Crystal; Symmetry; System; Functional; Remark; Result; observed
barium strontium hafnium oxide (BaSrHf2O6); I-42m; (100) face, 11.6 Å film; PBEsol; -; electron affinity 2.16 eV; -
AlBAs2; I212121; phosphorus substituting for arsenic (site 1 of 3), 1 in 16; HSE06@PBE; -; "computed widest gap near the Fermi level 1.480 eV; computed gap between filled and empty levels 1.480 eV"; -
Ti2CN; R-3m; -; r2SCAN+D3(BJ)-ATM; -; "density of states within about 0.2 eV of the Fermi level 0.319 states/eV per atom; mean Fermi velocity 6.219 10⁵ m/s"; -
CuAlTe2; R-3m; neutral Cu-on-Al antisite, 28-atom cell; PBEsol; -; density of states within about 0.4 eV of the Fermi level 0.450 states/eV per atom; -
α-quartz GeO2; P3221; (0001) surface, 5.6 Å film; PBEsol; -; electron affinity 5.55 eV; -
alpha-quartz silicon(IV) oxide; P3221; (0001) face, 9.1 Å film; HSE06@PBE; -; electron affinity 4.12 eV; SiO2 (amorphous): electron affinity = 0.9 eV (300 K, approximate)
Pb3S2Se; P-3m1; -; BLYP; doubtful: it includes the strain energy of another functional's geometry; formation energy -0.54 eV/atom; -
hafnium titanium vanadium nitride (HfTiVN3); Imm2; (010) face, 8.7 Å film; r2SCAN; doubtful: it includes the strain energy of another functional's geometry; surface energy 1.62 J/m2; -
silver indium antimonide (Ag3In4Sb); Pm; -; r2SCAN+rVV10; -; volume 23.3 Å³/atom; -
aluminium arsenide; -; film with its surfaces parallel to the (110) planes, about 10 Å thick, with Sb for the outermost As; PBE; -; "mean distance to the nearest neighbour 2.489 Å; height between the outermost atoms 9.121 Å; distance from a replaced site to the nearest atom of the rest of the film 2.604 Å"; -
intermetallic TiCo2Mn; Fm-3m; (110) face, 4.0 Å film; r2SCAN; doubtful; magnetic moment 1.08 μB/atom; -
BaSrTiPbO6; Pmm2; -; PBE; -; static dielectric constant 42.4; -
In4GaSb4As; Imm2; -; r2SCAN; -; mean distance from Sb to its 4 nearest neighbours 2.802 Å; -
magnesium zinc oxide (MgZnO2); P4/mmm; -; PET-OMAD-S (machine-learned potential); -; volume 9.5 Å³/atom; -
Sn4S5Se3; -; sheet; PBEsol; doubtful; electron affinity 5.19 eV; -
tantalum titanium silicide (TaTiSi2); Cmmm; (100) face, 8.9 Å film; revPBE; doubtful; density of states within about 0.2 eV of the Fermi level 0.757 states/eV per atom; -